DFT results

Formula  System  Theory  Remark  Result
pristine W(110)  reaction HfI4 → HfI3* + I* at a full inhibitor layer of trimethoxy(propyl)silane (bound by Si(nPr)(OMe)3 → SiC5H13O2* + CH2O* + ½ H2; 2.0 per nm²), less one molecule per cell,, 1.48 nm² supercell  optB88-vdW//r²SCAN+rVV10  not checked against measurements; its electronic state is in doubt; the reference layer relaxed to a lower form  apparent barrier (transition state vs. separated reactants) -3.71 eV; energy barrier with respect to the adsorbed state 0.25 eV; ΔE_TS, inhibited minus uninhibited surface, each at its best site 0.76 eV; reaction energy before product desorption, relative to the separated reactants -3.69 eV
a-Si₃N₄ surface bearing 4.3 NH₂ groups and 4.3 NH groups per nm²  reaction N-H* + Hf(NO3)4 → N-Hf(NO3)3* + HNO3 at a full inhibitor layer of acetic acid (bound by AcOH + NH2* → C2H3O2* + NH3; 4.3 per nm²), less one molecule per cell,, 1.16 nm² supercell  optB88-vdW//r²SCAN+rVV10  not checked against measurements; its edge-sharing tetrahedra may be unusually reactive; one patch of a glass that a learned potential made; the slab has a lower form  apparent barrier (transition state vs. separated reactants) -0.20 eV; energy barrier with respect to the adsorbed state 1.31 eV; ΔE_TS, inhibited minus uninhibited surface, each at its best site 0.62 eV; reaction energy before product desorption, relative to the separated reactants -1.04 eV; E(separated products) − E(separated reactants) -0.40 eV
a-Al₂O₃ with an OH site density of 7.2 sites/nm²  reaction [C2H5O]* + Ru(tmm)(CO)3 → [C2H5O]Ru(tmm)(CO)2* + CO (Ru(tmm)(CO)3 = tricarbonyl(trimethylenemethane)ruthenium) at a full inhibitor layer of ethanol (bound by EtOH + OH* → C2H5O* + H2O; 5.4 per nm²), less one molecule per cell,, 1.11 nm² supercell  HSE06-D3(BJ)//r²SCAN+rVV10  not checked against measurements; a spectator ligand has slipped on or left its metal; from a constrained structure, not a true saddle; one patch of a glass that a learned potential made; the slab has a lower form; the true top may be higher  apparent barrier (transition state vs. separated reactants) 1.69 eV; energy barrier with respect to the adsorbed state 2.45 eV
a-HfO₂ with an OH site density of 6.7 sites/nm²  reaction [C4H9S]* + Ru(EtCp)2 → EtCp* + [C4H9S]Ru(EtCp) (Ru(EtCp)2 = bis(ethylcyclopentadienyl)ruthenium) at a full inhibitor layer of butanethiol (bound by BuSH + OH* → C4H9S* + H2O; 3.3 per nm²), less one molecule per cell,, 1.19 nm² supercell  rev-vdW-DF2//r²SCAN+rVV10  not checked against measurements; a lower path may exist; from a constrained structure, not a true saddle; one patch of a glass that a learned potential made; the constraint may raise the top; the true top may be higher  apparent barrier (transition state vs. separated reactants) 3.01 eV; energy barrier with respect to the adsorbed state 4.01 eV
a-SiO₂ with an OH site density of 4.1 sites/nm²  reaction O-H* + MoF6 → O-MoF5* + HF at a full inhibitor layer of acetic acid (bound by AcOH + OH* → C2H3O2* + H2O; 3.4 per nm²), 1.45 nm² supercell  optB88-vdW//r²SCAN+rVV10  not checked against measurements; one patch of a glass that a learned potential made; the slab has a lower form  apparent barrier (transition state vs. separated reactants) 1.65 eV; energy barrier with respect to the adsorbed state 2.08 eV; reaction energy before product desorption, relative to the separated reactants 1.18 eV; E(separated products) − E(separated reactants) 0.89 eV
hydroxylated ZrO₂(-111) in the monoclinic phase, with 4.5 bridging OH/nm²  reaction O-H* + Hf(MeCp)2Me(OMe) → O-Hf(MeCp)2(OMe)* + CH4 (Hf(MeCp)2Me(OMe) = methoxo(methyl)bis(methylcyclopentadienyl)hafnium), 1.33 nm² supercell  rev-vdW-DF2//r²SCAN+rVV10  r2SCAN+rVV10 missed its lab check on barriers; other bonds change too  apparent barrier (transition state vs. separated reactants) -0.62 eV
bare Ru(0001)  reaction HfCl4 → HfCl3* + Cl* at a full inhibitor layer of butanal (bound by butanal → C4H7O* + ½ H2; 3.8 per nm²), less one molecule per cell,, 1.57 nm² cell  rev-vdW-DF2//r²SCAN+rVV10  not checked against measurements; from a constrained structure, not a true saddle; the inhibitors move aside, over an unknown barrier  apparent barrier (transition state vs. separated reactants) -1.93 eV; energy barrier with respect to the adsorbed state 0.18 eV; ΔE_TS, inhibited minus uninhibited surface, each at its best site 0.39 eV
TiN (100), bare  reaction [C5H4N]* + Mo(PhEt)2 → [C5H4N]Mo(PhEt)* + PhEt (Mo(PhEt)2 = bis(ethylbenzene)molybdenum) at a full inhibitor layer of pyridine (bound by pyridine → C5H4N* + ½ H2; 4.5 per nm²), less one molecule per cell,, 1.78 nm² supercell  r²SCAN+rVV10  not checked against measurements; a structure isn't fully relaxed; from a constrained structure, not a true saddle  apparent barrier (transition state vs. separated reactants) 1.94 eV
pristine Mo(110)  reaction HfCl4 → HfCl3* + Cl* at a full inhibitor layer of 3-hexyne (bound by hexyne → C6H9* + ½ H2; 3.3 per nm²), less one molecule per cell,, 1.54 nm² supercell  r²SCAN+rVV10  not checked against measurements; the top may be a constrained point on the way into the layer  apparent barrier (transition state vs. separated reactants) -0.35 eV; ΔE_TS, inhibited minus uninhibited surface, each at its best site 2.83 eV
amorphous SiO2 with one OH group to six Si (modelled as Si36O75H6)  reaction Si-OH + HF → Si-F + H2O of one molecule with one Si-OH bond, at one 1.6 Å bond picked for a low product, with the attacked Si bonded to 4 O, and the leaving O to 1 H and 1 Si at an angle of 118° to the bond  PBE0-D3(BJ) on r²SCAN+rVV10 geometries  barely checked against measurements; the glass is a bond-switching model; probably about 0.2 eV too low, to judge by coupled cluster on molecules; the highest of 2 saddles  E_TS (vs. free gas + empty glass) 0.91 eV; barrier height from the molecule's lowest-energy configuration adjacent to the bond 1.15 eV
hydrogenated amorphous silicon nitride (SiN:H) with 20% H (modelled as Si44N62H26)  reaction Si-N + CH3OH → Si-OCH3 + H-N of one molecule with one Si-N bond, at one 1.76 Å bond picked as typical, with the attacked Si bonded to 4 N, and the leaving N to 3 Si at angles of 120° and 122° to the bond  rev-vdW-DF2 on r²SCAN+rVV10 geometries  barely checked against measurements; the glass is a bond-switching model; probably about 0.2 eV too low, to judge by coupled cluster on molecules; the highest of 2 saddles; the attacked bond doesn't fully break; includes a lasting rearrangement of the glass; a higher saddle may lie on the way  E_TS (vs. free gas + empty glass) 3.38 eV
pristine Cu(111)  reaction [I]* + HfCl4 → Cl* + [I]HfCl3 at a full inhibitor layer of iodoethane (bound by EtI → C2H5* + I*; 2.7 per nm²), 1.48 nm² supercell  optB88-vdW//r²SCAN+rVV10  not checked against measurements; from a constrained structure, not a true saddle; the products lie above the transition state; the top may be a constrained point on the way into the layer  apparent barrier (transition state vs. separated reactants) -0.38 eV